{"formula": "the gas-phase reaction MoBr5 + NH3 → MoBr4(NH2) + HBr", "xc": "transition-state theory on PBE0-D3(BJ)", "remark": "not checked against measurements; the barrier from the reactants' complex may be much higher", "log10 of the pseudo-first-order rate constant in s⁻¹ at 100 Pa of co-reactant and 200 °C": -1.1, "log10 of the pseudo-first-order rate constant in s⁻¹ at 100 Pa of co-reactant and 300 °C": -0.6, "log10 of the pseudo-first-order rate constant in s⁻¹ at 100 Pa of co-reactant and 400 °C": -0.2}
{"formula": "silanol-terminated SiO2 (α-cristobalite, (101) face) with 4.9 single ≡Si–OH sites per nm²", "case": "C atom (in a molecule with no bond to the surface; bonded to O and 2 C; one of 2 alike) of intact adsorbed hexafluoroacetylacetone (enol), adsorption density 0.61 nm⁻²", "xc": "r2SCAN ΔSCF on r2SCAN+rVV10 geometries", "remark": "its lab check passed, but had no case like this; less sure, as electrons probably drifted into a level that the hole pulls down", "C 1s binding energy (referenced to the vacuum level of the adsorbate-free surface, calibrated to one measured line) [eV]": 294.21}
{"formula": "cobalt aluminide (CoAl)", "sg": "Pm-3m", "case": "freestanding 1.06-nm-diameter nanowire oriented along the [111] direction, 38-atom Al19Co19 repeat unit", "xc": "RPBE on rescaled PBEsol geometries", "remark": "this method missed its lab check on elements' work functions", "WF [eV]": 4.53}
{"formula": "the reaction SiCl4* → SiCl3* + Cl* on Si-terminated TaSi2(10-12)", "xc": "RPBE//rev-vdW-DF2", "remark": "not checked against measurements", "surface reaction energy ΔE, each adsorbate in its own cell [eV]": -0.56}
{"formula": "amorphous TiO2 surface with an OH density of 4.1 nm⁻²", "case": "reaction [C2H5O]* + Hf(NMe2)4 → NMe2* + [C2H5O]Hf(NMe2)3 (Hf(NMe2)4 = tetrakis(dimethylamido)hafnium) at a full inhibitor layer of ethanol (bound by EtOH + OH* → C2H5O* + H2O; 4.1 per nm²), less one molecule per cell,, 1.46 nm² surface unit cell, gas-phase pressure of 10 Pa", "xc": "transition-state theory on rev-vdW-DF2//r2SCAN+rVV10", "remark": "not checked against measurements; a higher saddle may lie on the way; no saddle was found; one patch of a glass that a learned potential made; the products lie above the transition state; with estimated vibrations", "log10 of the reactive sticking coefficient at 250 °C": -0.9}
{"formula": "Σ17 (223)[1-10] symmetric tilt grain boundary in CsCl-type RhAl", "xc": "r2SCAN", "d_min(Al-Al) [Å]": 2.41, "shortest Al–Rh interatomic distance [Å]": 2.41, "d_min(Rh-Rh) [Å]": 2.74}
{"formula": "interstitial molecular O2 in amorphous In-Ga-Zn-O with In:Ga:Zn of 5:1:6", "case": "at a site beside a void where it rests at charge 0 as a triplet O2 molecule, with O bonded to Zn at 2.41 Å, and O bonded to Zn at 2.44 Å, Zn at 2.47 Å", "xc": "HISS", "remark": "a learned potential made the glass; not checked against measurements, and a related check on crystals missed; one site in one model", "charge-state transition level (0/2−) under the CBM [eV]": 0.74, "charge-state transition level (0/−) under the CBM [eV]": 1.13, "charge-state transition level (−/2−) under the CBM [eV]": 0.35}
{"formula": "diamond cubic Si", "sg": "Fd-3m", "case": "Cu on Si's site, charge 0, spin 1/2, about Cs symmetry", "xc": "DD-PBE0 on HSE06 geometries", "remark": "not the lowest state that a search found; not HSE06's ground state; may be spin-contaminated; sensitive to the k-mesh", "combined contribution of all copper atoms to the net spin magnetisation [electrons]": 0.16, "combined contribution of all silicon atoms to the net spin magnetisation [electrons]": 0.84}
{"formula": "aqueous half-reaction [Cu(CHN4)(H2O)4]⁺ + e⁻ ⇌ [Cu(CHN4)(H2O)2] + 2 H2O", "case": "ligand, in any protonation state: tetrazolate", "xc": "r2SCAN-D4/SMD//B3LYP-D4 with 12 explicit outer waters", "remark": "the method's mean absolute error on like measurements is 0.30 V", "standard electrode potential relative to the standard hydrogen electrode (SHE) [V]": 0.10}
{"formula": "first transition state in the aqueous cleavage of the B-O bond of B(OH)2-OSi(OH)3 (a cluster model of borosilicate glass) by water (helped by H3PO4)", "case": "3 further explicit waters, etchant at 1 mol/L, associative path; at this point: B-O forms", "xc": "B3LYP-D4/C-PCM", "B–O distance to the leaving group [Å]": 1.406, "magnitude of the imaginary frequency ν‡ [cm-1]": 195, "internuclear distance of the nascent B–O bond [Å]": 2.071, "angle between the incoming and leaving groups at the reaction center [°]": 100}
{"formula": "clean W(110)", "case": "dicarbonyl(methylcyclopentadienyl)(nitrosyl)molybdenum adsorbed on a full inhibitor layer of acetylacetone (enol) (bound by Hacac → C5H7O2* + ½ H2; 2.7 per nm²), less one molecule per cell,, simulation cell cross-section 1.48 nm²", "xc": "r2SCAN+rVV10", "remark": "not checked against measurements; the adsorbed molecule has taken so much charge that it has all but reacted", "molecular ΔE_ads (negative for binding) [eV]": -6.54}
{"formula": "AlCu", "sg": "C2/m", "case": "Al_Cu defect, β = 125° cell setting, Wyckoff site with 4 equivalent positions per conventional cell, site symmetry m, lowest among such forms found", "xc": "PBEsol + dilute-defect thermodynamics with r2SCAN vibrations", "remark": "not checked against measurements", "base-10 logarithm of the equilibrium number of defects per lattice site at 400 °C in the stoichiometric compound": -4.6, "log10 c_eq (per lattice site) at 400 °C, Al-rich by 0.2 at.%": -3.3, "log10 c_eq (per lattice site) at 400 °C, Cu-rich by 0.2 at.%": -5.5}
{"formula": "isolated system of one neutral rubidium atom and one neutral rhenium atom", "case": "most stable electronic state found, E = 0 for the dissociated atoms", "xc": "scalar-relativistic LDA", "remark": "not checked against measurements; lacks spin-orbit coupling, which matters here", "potential energy of interaction with the atoms 3 Å apart [eV]": -0.832}
{"formula": "aqueous cleavage of the Si-Cl bond of Si(SiH3)3-Cl (a cluster model of silicon after a halogen's etch) by water (helped by F⁻)", "case": "extra explicit H2O: 3, etchant: 1 mol/L, pathway: direct, no adduct", "xc": "LC-ωPBE-D3(BJ)/SMD//B3LYP-D4", "remark": "this method missed its lab check; the change with temperature is unreliable; rough, as its top isn't a saddle", "base-10 logarithm of the per-bond Eyring rate in s⁻¹ at 80 °C and an etchant concentration of 1 mol L⁻¹": 4.7}
{"formula": "4H-silicon carbide", "sg": "P63mc", "case": "Al_i defect, 4H host, 1×10²⁰ defects per cm³ in charge state +3, scattering by free electrons and holes omitted", "xc": "HSE06 (partly with r2SCAN force constants) + T-matrix and Boltzmann transport", "remark": "the same calculation in r2SCAN missed its lab check on dopants that give free carriers; the defect's scattering is probably a little low", "average defect scattering rate of 2 THz phonons from the force-constant difference alone [ns⁻¹]": 0.051, "average defect scattering rate of 3 THz phonons from the force-constant difference alone [ns⁻¹]": 0.28, "average defect scattering rate of 4 THz phonons from the force-constant difference alone [ns⁻¹]": 1.0, "average defect scattering rate of 6 THz phonons from the force-constant difference alone [ns⁻¹]": 7.8, "average defect scattering rate of 8 THz phonons from the force-constant difference alone [ns⁻¹]": 87, "average defect scattering rate of 12 THz phonons from the force-constant difference alone [ns⁻¹]": 200}
{"formula": "amorphous InGaZnO4 with a low mass density of 5.53 g cm⁻³", "case": "O atom (bonded to 1 In and 2 Ga; 2.75 Å from the defect) at interstitial H (charge -1; as H on metal; nearest metals Ga at 1.5 Å, Ga at 2.5 Å, Zn at 2.8 Å, Ga at 3.3 Å and Ga at 3.4 Å)", "xc": "r2SCAN", "remark": "such values missed their lab check; a learned potential made the glass; usually not the lowest form at this charge; includes a lasting rearrangement of the glass", "¹⁷O quadrupole coupling constant (C_Q) [MHz]": 5.99, "asymmetry parameter η of the electric field gradient tensor": 0.79}